Computed values

* SiAsTe3 (R-3): r²SCAN+rVV10 mass density 5.43 g/cm³, decomposition energy (negative if stable) 2 meV per atom, cohesive energy (E_coh) 3.13 eV per atom
* hexagonal TmCuAl (P-62m, No. 189): r²SCAN mass density 7.89 g/cm³, decomposition energy (negative if stable) -64 meV per atom, DOS at the Fermi level 0.57 per eV per atom
* Sc5Sb2 (C2/c): r²SCAN+rVV10 mass density 4.65 g/cm³, decomposition energy (negative if stable) 125 meV per atom, cohesive energy (E_coh) 4.47 eV per atom, DOS at the Fermi level 0.65 per eV per atom
* tetragonal SrCuTe2 (P4/nmm, No. 129): r²SCAN mass density 5.70 g/cm³, cohesive energy (E_coh) 3.52 eV per atom, DOS at the Fermi level 0.15 per eV per atom
* tetragonal HfMnIr2 (P4/mmm, No. 123): r²SCAN mass density 16.45 g/cm³, decomposition energy (negative if stable) -75 meV per atom, cohesive energy (E_coh) 6.80 eV per atom, DOS at the Fermi level 0.29 per eV per atom
* LaSb3O9 (Cmcm): r²SCAN+rVV10 mass density 6.31 g/cm³, decomposition energy (negative if stable) -57 meV per atom, cohesive energy (E_coh) 5.02 eV per atom
* rhombohedral Ga3O3(AsO4) (R3m, No. 160): r²SCAN+rVV10 mass density 5.22 g/cm³, decomposition energy (negative if stable) 22 meV per atom, cohesive energy (E_coh) 4.80 eV per atom
* orthorhombic NbVW2 (Immm, No. 71): r²SCAN mass density 13.54 g/cm³, decomposition energy (negative if stable) 46 meV per atom, cohesive energy (E_coh) 6.79 eV per atom, DOS at the Fermi level 0.79 per eV per atom
* chalcopyrite LiInSe2 (I-42d, No. 122): r²SCAN mass density 4.41 g/cm³, decomposition energy (negative if stable) -72 meV per atom, cohesive energy (E_coh) 3.31 eV per atom [measured: LiInSe2 (orthorhombic, Pna21): density = 4.47 g/cm³]
* tetragonal HoCoC (P42/mmc, No. 131): r²SCAN mass density 8.74 g/cm³, decomposition energy (negative if stable) -51 meV per atom, DOS at the Fermi level 0.25 per eV per atom
* orthorhombic TiRhGe (Pnma, No. 62), no spin: r²SCAN mass density 8.20 g/cm³, cohesive energy (E_coh) 5.49 eV per atom, DOS at the Fermi level 0.788 per eV per atom
* orthorhombic Zn2GaO2N (Cmc21, No. 36): r²SCAN+rVV10 mass density 5.86 g/cm³, decomposition energy (negative if stable) 19 meV per atom, cohesive energy (E_coh) 4.12 eV per atom
* monoclinic Y2Zr2N3 (C2/m, No. 12): r²SCAN mass density 6.24 g/cm³, decomposition energy (negative if stable) 88 meV per atom, DOS at the Fermi level 0.39 per eV per atom
* stannite-type Cu2MgSnS4: r²SCAN+rVV10 mass density 4.06 g/cm³, decomposition energy (negative if stable) 29 meV per atom, cohesive energy (E_coh) 3.96 eV per atom
* orthorhombic Ti63Fe (Fmm2, No. 42): r²SCAN mass density 4.63 g/cm³, decomposition energy (negative if stable) 37 meV per atom, cohesive energy (E_coh) 4.66 eV per atom, DOS at the Fermi level 0.83 per eV per atom
* cubic Zr3NbO (Pm-3m, No. 221): r²SCAN+rVV10 mass density 7.09 g/cm³, decomposition energy (negative if stable) 96 meV per atom, cohesive energy (E_coh) 6.66 eV per atom, DOS at the Fermi level 0.54 per eV per atom